Calculated properties

Crystal  Space group  Functional  Calculated smallest direct gap [eV]
potassium lanthanum hafnium oxide (KLaHf2O6)  Amm2, #38  GW (G₀W₀@PBEsol)  5.913